{"compound": "clean β-Si3N4(0001) surface", "system": "F atom (bonded to C; one of 6 alike) of intact adsorbed hexafluoroacetylacetone (enol), coverage = 0.67/nm2", "method": "r2SCAN ΔSCF on r2SCAN+rVV10 geometries", "remark": "its lab check passed, but had no case like this; the surface is metastable, as it has a lower form; at best metastable, as a reacted form is lower", "BE(F 1s) relative to E_vac of the surface prior to adsorption (single-line experimental calibration) [eV]": 693.51}
{"compound": "amorphous In-Ga oxide (In:Ga = 2:1)", "system": "O atom (bonded to 3 In and 1 Ga; 3.69 Å from the defect) at interstitial H (charge -1; as H on metal; nearest metals In at 1.7 Å, Ga at 2.6 Å, In at 2.8 Å, In at 3.0 Å and In at 3.4 Å)", "method": "r2SCAN", "remark": "not checked against measurements; a learned potential made the glass; usually not the lowest form at this charge; includes a lasting rearrangement of the glass; without the cell's charged background, about 0.2 eV higher per unit of positive charge; with the core hole its sign may differ", "initial-state chemical shift of the O 1s binding energy from its mean in the defect-free film [eV]": 0.39, "initial-state contribution to the O 1s binding energy shift, referenced to the same atom with no defect present [eV]": -0.10}
{"compound": "amorphous GeS2 network", "system": "reaction S-S + HCl → S-Cl + H-S of one molecule with one S-S bond, at one 2.05 Å bond picked for a low transition state, with the attacked S bonded to 1 S and 1 Ge, and the leaving S to 1 S and 1 Ge at an angle of 100° to the bond, with the molecule beside it, before it reacts", "method": "r2SCAN+rVV10", "remark": "a learned potential made the glass", "distance of the leaving S from the S under attack [Å]": 2.05, "distance from the molecule-derived Cl to the attacked S site [Å]": 3.54, "distance between the attacking molecule's chlorine and the transferring hydrogen [Å]": 1.29, "distance d(S–H) between the leaving and transferred atoms [Å]": 3.00}
{"compound": "the aqueous cleavage of the Si-C bond of Si(OH)3-CH3 (a cluster model of a low-k organosilicate) by acid hydrolysis with H3O⁺", "system": "4 further explicit waters, etchant at 1 mol/L, dissociative path", "method": "ωB97M-V/SMD//B3LYP-D4", "remark": "this method missed its lab check; a structure keeps a stray imaginary mode; probably too high, as the hydronium must stay beside the bond", "electronic energy of the first transition state relative to the separated reactants (Si-C breaks and H transfer) [kJ/mol]": 120.1}
{"compound": "gas-phase dissociative electron attachment e⁻ + Hf(NMe2)3(OSiH3) → Hf(NMe2)3⁻ + SiH3O", "method": "B2GP-PLYP-D3(BJ)//ωB97X-D3(BJ)", "remark": "not checked against measurements", "thermochemical reaction threshold ΔE(0 K) [eV]": 6.11}
{"compound": "HCl adsorbed on Si-terminated TaSi2(10-12) precovered with 9.2 Cl per nm²", "system": "lateral cell area: 1.53 nm²", "method": "r2SCAN+rVV10//rev-vdW-DF2", "remark": "the same calculation in rev-vdW-DF2 missed its lab check on clean surfaces; the surface itself rearranges; the layer has a lower arrangement that the search missed; may include a further rebuilding of the surface; the layer is metastable", "adsorbate binding energy (negative = attractive) [eV]": -0.22, "shift in adsorption energy vs. the clean surface (positive if weaker) [eV]": 0.02}
{"compound": "interstitial H in non-crystalline In-Ga oxide of metal ratio In:Ga = 1:1", "system": "sample mean", "method": "HSE06 + transition-state theory with r2SCAN prefactors", "remark": "a learned potential made the glass; the activation energy is too high, to judge by measurements", "log10 of the defect diffusion coefficient in cm²/s for charge state +1 at 100 °C": -19.6, "log10 of the defect diffusion coefficient in cm²/s for charge state +1 at 200 °C": -15.7, "log10 of the defect diffusion coefficient in cm²/s for charge state +1 at 300 °C": -13.1}
{"compound": "Zn3MgSe4", "space_group": "No. 215", "system": "Y(Mg) defect, alloy with an ordered atomic arrangement", "method": "DD-RSH-CAM", "remark": "this method missed its lab check", "highest stable charge q [e]": 1, "lowest stable defect charge state [e]": 0.00}
{"compound": "rhombohedral AlLaO3", "space_group": "No. 167", "system": "V(La)-Hf(Al) complex, charge state -2", "method": "r2SCAN", "O Bader charge averaged over 3 atoms of the type with the lower signed value among 2 types 3.3 Å from the defect center [e]": -1.54, "net Bader charge of one oxygen atom located 3.3 Å from the center of the defect, for the higher-valued of 2 kinds of site there [e]": -1.47, "Bader charge of one O atom 3.4 Å from the defect center [e]": -1.47, "Bader charge of one O atom 4.1 Å from the defect center [e]": -1.56, "Bader charge of one O atom 4.2 Å from the defect center [e]": -1.55, "Bader charge of one O atom 4.3 Å from the defect center [e]": -1.55}
{"compound": "V_O with 2 N substituting for 2 adjacent O, near the amorphous HfO2/amorphous SiO2 interface", "system": "a-HfO2 side of interface 1, d = 1.2 Å", "method": "HSE06", "remark": "one site in one model; this method missed its lab check", "Fermi-contact term A_iso for Hf-177, atom of highest spin density, q = -1 [MHz]": 219.0}
{"compound": "CaF2", "space_group": "Fm-3m", "system": "La on Ca's site, net spin 1 μB at charge 0 and 0 μB at charge -1, in a metastable form at charge -1", "method": "r2SCAN", "remark": "one charge would lose its carrier to a band; such energies were too low in their lab check", "optical ionization energy (vertical) for electron detrapping from charge -1 [eV]": 1.01, "vertical PL energy, valence band hole captured by the defect at q = -1 [eV]": 7.02}
{"compound": "amorphous In-Ga-Zn-O (In:Ga:Zn = 2:1:3)", "system": "In atom (bonded to 5 O at 2.08 to 2.25 Å), defect-free quenched configuration #3", "method": "r2SCAN with semicore states", "remark": "such values missed their lab check, which had only other elements; a learned potential made the glass", "¹¹⁵In C_Q [MHz]": 127}
{"compound": "zinc-blende ZnSe", "space_group": "No. 216", "system": "H(i) defect, charge -1, C2v symmetry, local vibrational mode: the highest of 3, an asymmetric Zn-H-Zn stretch", "method": "r2SCAN", "remark": "the structure may be metastable in r2SCAN", "H→D isotope shift of the defect's harmonic vibrational frequency [1/cm]": -388.9, "harmonic frequency ratio r = ω(H)/ω(D) for deuterium substitution of the defect's hydrogen": 1.410}
{"compound": "bare AlN(10-10)", "system": "ordered monolayer of the phosphonic acid C2H7O3P (R-PO(OH)2 → RPO3H* + H*, R = ethyl, H* on a surface anion), 3.24 molecules per nm², 1 per cell", "method": "rev-vdW-DF2", "remark": "this kind of calculation missed its lab check; such changes were mostly too negative; protons moved, so the layer isn't quite the equation's product", "work function change upon coating (vacuum level shift, no band bending) [eV]": 0.68}
{"compound": "uncovered InP(110) surface", "system": "reaction MeOH → OMe* + H* (dissociative adsorption), lateral cell area of 1.47 nm²", "method": "rev-vdW-DF2//r2SCAN+rVV10", "remark": "r2SCAN+rVV10 missed its lab check on barriers", "forward reaction barrier from the adsorbed state [eV]": 1.40, "transition state energy with respect to the isolated reactants [eV]": 0.53, "activation energy of the reverse reaction [eV]": 0.90}
{"compound": "Ni(dmap)2 adsorbed on Al/Ni-terminated NiAl(110) precovered with 1.8 dmap per nm²", "system": "1.64 nm² cell, dmap: 1-dimethylamino-2-propoxide", "method": "rev-vdW-DF2", "remark": "the search may have missed a lower arrangement of the layer", "d_max(C-C) within the adsorbate [Å]": 1.53, "length of the longest Ni-O bond within the adsorbed species [Å]": 1.85, "C–O bond distance in the adsorbate [Å]": 1.40, "length of the longest Ni-N bond within the adsorbed species [Å]": 1.94, "length of the longest C-N bond within the adsorbed species [Å]": 1.50}
{"compound": "zinc-blende GaAs", "space_group": "No. 216", "system": "H(i)-V(As) complex, total magnetic moment 1 μB for q = +1 and 0 μB for q = 0", "method": "DD-r2SCAN", "remark": "one charge is never the lowest (negative U)", "(+1/0) defect level above the top of the valence band [eV]": 0.36, "donor ionization energy (+1/0) [eV]": 0.99}
{"compound": "reaction Hf(N(CH3)2)(NH3)(Cp)* → Hf(N(CH3)2)(Cp)* + NH3* on Hf/N-terminated HfN(100)", "method": "harmonic transition-state theory on r2SCAN+rVV10//rev-vdW-DF2", "remark": "the same calculation in rev-vdW-DF2 missed its lab check on barriers", "200 °C forward rate constant, log10(k/s⁻¹)": 9.6, "300 °C forward rate constant, log10(k/s⁻¹)": 10.2, "400 °C forward rate constant, log10(k/s⁻¹)": 10.7, "base-10 logarithm of the per-site reverse rate constant in s⁻¹ at 300 °C and unit coverages": 1.5}
{"compound": "borophosphosilicate glass with three B and two P to 14 Si (modelled as Si28B6P4O75)", "system": "one NH3 molecule, at one cell's bottleneck, in a ring of 9 Si, 1 B, 2 P and 12 O atoms, centred 2.25 Å from the nearest atom of the undisturbed glass, closest contact H to O 2.10 Å", "method": "transition-state theory on r2SCAN+rVV10", "remark": "not checked against measurements; the glass is a bond-switching model; may hold only below about 10^-1 Pa; the barrier is only a lower bound for its path; a lower path may be missing; uncertain by an order of magnitude or more; a real film may be far more permeable", "log10 of that cell's dilute-gas permeability in mol/(m s Pa) at 25 °C": -17.3}
{"compound": "reaction Co(tmeda)Cl* → CoCl* + tmeda* on Co/Si-terminated CoSi(100)", "system": "tmeda: tetramethylethylenediamine", "method": "RPBE//rev-vdW-DF2", "activation energy (E_a) relative to the adsorbed reactant state [eV]": 0.28}
{"compound": "SrTiO3 in the perovskite structure with 1 Ba and 1 Zr substituting for Sr and Ti, respectively, per 8 f.u.", "system": "one quasi-random cell, stress-free, space group R3", "method": "r2SCAN+rVV10", "remark": "not checked against measurements", "O weight at the valence band maximum (VBM)": 0.98, "normalised weight w_Ti at the conduction band edge": 0.91, "normalised weight w_O at the conduction band edge": 0.06}
{"compound": "aqueous conversion of [VF5(H2O)]⁻ (octahedral, doublet) to [VF5]⁻ (trigonal bipyramidal, doublet)", "system": "reaction balanced with liquid water", "method": "r2SCAN-D4/SMD//B3LYP-D4 with no outer waters", "remark": "not checked against measurements", "standard Gibbs free energy change at 25 °C [kJ mol⁻¹]": 15.9}
{"compound": "clean Rh(111) surface", "system": "band of the rock of CH3 bonded to Al and Rh (the lower in wavenumber of 2 such; one mode per cell) at the reacting site after the step AlMe3 → AlMe2* + Me*, A_cell = 1.0 nm²", "method": "r2SCAN+rVV10", "remark": "such values missed their lab check in r2SCAN+rVV10; the product may have lower forms", "band position (harmonic approximation) [1/cm]": 595, "harmonic band position after H → D exchange [1/cm]": 443}
{"compound": "extra Ga atom in amorphous SiOₓ with x = 1.75", "system": "charge q = +1, average of all cells", "method": "PBEsol on r2SCAN geometries", "remark": "not checked against measurements; the glass is a bond-switching model", "energy barrier to migrate 10 Å from the most stable site [eV]": 0.53}
{"compound": "4H-SiC(000-1) surface with each topmost C atom terminated by one H atom", "system": "etch step (*Si)CH3 + H(g) → *Si• + CH4(g) (H• breaking the last C-Si back bond, from the C side; once the site has reacted with 2 H2), 0.98 nm² slab model", "method": "transition-state theory on rev-vdW-DF2//r2SCAN+rVV10", "remark": "r2SCAN+rVV10 missed its lab check on barriers; a lower path may exist; on the hexagonally stacked one of this polytype's two terraces; semilocal DFT tends to lower or remove radicals' barriers", "log10(r/s⁻¹) for barrier crossing per vacant site from the gas at 1 Torr and 25 °C": 3.9, "log10(r/s⁻¹) for barrier crossing per vacant site from the gas at 1 Torr and 250 °C": 4.5, "log10(r/s⁻¹) for barrier crossing per vacant site from the gas at 1 Torr and 600 °C": 4.9, "log10 of the rate constant in s⁻¹ for passage from the adsorbed state through the TS at 25 °C": 8.8}
{"compound": "rearranged form of bare C54-TiSi2(001), after adsorbing 3.8 F per nm²", "system": "A = 1.57 nm² per surface cell", "method": "r2SCAN+rVV10", "remark": "a rebuilt layer, which a real surface needn't reach", "mean QTAIM (Bader) atomic charge in the starting surface, surface Ti subsequently bonded to 1 added F [e]": 1.25, "mean Bader charge of surface Ti bonded to 1 added F, after modification [e]": 1.54, "⟨d⟩ before modification (intact back bonds to Si and Ti, surface Ti receiving 1 added F) [Å]": 2.636, "mean interatomic distance along the retained back-bonds between surface Ti bound to 1 newly introduced F and its Si and Ti neighbours, following modification [Å]": 2.771}
{"compound": "AlOs", "space_group": "No. 221", "system": "freestanding 1.06 nm (110) film, 5-layer slab at 300 K, current in the [1-10] direction", "method": "r2SCAN", "remark": "not checked against measurements", "width-normalized ballistic conductance [G₀/nm]": 13.1, "conductance per unit cross-section in the ballistic limit [×10¹⁵ S/m²]": 0.955, "area-normalized ballistic conductance relative to bulk": 0.703, "CRTA conductivity divided by the bulk value at identical τ": 0.529}
{"compound": "transition state of the gas-phase oxygen transfer Ru(CH3)Cp(CO) + N2O → RuO(CH3)Cp(CO) + N2", "system": "S = 1 pathway, step 1 of 2", "method": "ωB97X-D3(BJ)", "absolute value of the imaginary frequency [1/cm]": 329, "ruthenium–nitrogen interatomic distance for the additional bond joining the reactants [Å]": 2.39, "Mayer bond index of the additional Ru–N bond joining the two reactants": 0.39, "Hirshfeld fragment charge (first reactant) [e]": 0.40, "net spin population (α − β) on the first reactant moiety": 1.02}
{"compound": "monoclinic ZrO2", "space_group": "P21/c", "system": "Nb on Zr's site next to interstitial H, charge -1, spin 1/2, about C1 symmetry, nucleus: O with 2 Zr at 2.02 to 2.10 Å, 1 Nb at 2.10 Å and 1 H at 2.13 Å, 2.1 Å from the atom with the most spin", "method": "HSE06", "¹⁷O principal hyperfine coupling constant (smallest in magnitude) [MHz]": -4.40, "¹⁷O HFC principal value A_ii (second largest in magnitude) [MHz]": 5.93, "oxygen-17 hyperfine interaction tensor eigenvalue farthest from zero [MHz]": 7.82, "core contribution to the ¹⁷O Fermi contact term [MHz]": 1.30}
{"compound": "diamond cubic Si", "space_group": "Fd-3m", "system": "Bi on Si's site next to Sb on Si's site, net spin 0 μB at charge +2 and 1 μB at charge +1", "method": "HSE06", "remark": "the pair isn't bound at some charges; such energies were too low in their lab check", "E_em for electron capture at q = +2 (vertical, if radiative) [eV]": 0.32, "optical ionization energy (vertical) for electron detrapping from charge +1 [eV]": 0.38, "vertical PL energy, valence band hole captured by the defect at q = +1 [eV]": 0.75, "vertical absorption energy for exciting a valence band electron to the defect at charge +2 [eV]": 0.81}
{"compound": "sublimation Ga2(C12H26N2O2)2(Me)2(s) → Ga2(C12H26N2O2)2(Me)2(g) (C12H26N2O2 has SMILES CN(C)CCN(CC(C)(C)[O-])CC(C)(C)[O-])", "system": "molecular solid in P21/c, primitive cell of 2 formula units, assumed to pack like the corresponding aluminum compound", "method": "r2SCAN-D4//rev-vdW-DF2", "remark": "the same calculation in rev-vdW-DF2 missed its lab check on differences between like compounds", "static sublimation energy without vibrational contributions [kJ mol⁻¹]": 163.4, "sublimation enthalpy at 298 K, estimated as the static lattice energy magnitude minus 2RT [kJ mol⁻¹]": 158.4, "static sublimation energy (D4 dispersion term only) [kJ mol⁻¹]": 110.5}
{"compound": "gas-phase protolysis ScCp2Cl + HCOOH → Sc(HCOO)CpCl + CpH", "method": "PW6B95-D3(BJ)//ωB97X-D3(BJ)", "remark": "the same calculation in ωB97M-V missed its lab check on activation energies", "H(TS) − H(separated reactants) at 298 K on the singlet (S = 0) surface [kJ mol⁻¹]": -16.2}